{"formula": "C4H10N2O4", "sg": "Pccn", "case": "biaxially strained by +1% in the (010) plane", "xc": "HISS", "CBM effective mass [m_e]": 2.65}
{"formula": "Sn2ZrGe3Se12", "sg": "P1", "xc": "TPSSh", "computed lowest direct band-gap energy E_dir [eV]": 1.951}
{"formula": "Co3PdPt2", "sg": "Amm2", "xc": "DFT-PBEsol", "net spin moment [Bohr magnetons per atom]": 1.13}
{"formula": "La2V2B3", "sg": "C2/m", "xc": "rMS-RPBEl", "DOS near EF (about ±0.2 eV) [states/eV per atom]": 0.530}
{"formula": "RhCo3", "sg": "Imm2", "xc": "DFT-HSE06", "remark": "doubtful: it includes the strain energy of another functional's geometry", "enthalpy of formation [eV atom⁻¹]": -0.01}
{"formula": "V2Ru3Ir3", "sg": "R-3m", "xc": "MACE-MPA-0 (machine-learned potential)", "average volume per atom [Å^3/atom]": 14.0}
{"formula": "Au4Ag3", "sg": "Immm", "xc": "vdW-DF3-opt1", "DOS near EF (about ±0.2 eV) [states/eV per atom]": 0.244}
{"formula": "Cu2Nb2SeS5", "sg": "Cm", "xc": "DFT-r2SCAN", "average volume per atom [Å^3/atom]": 16.9}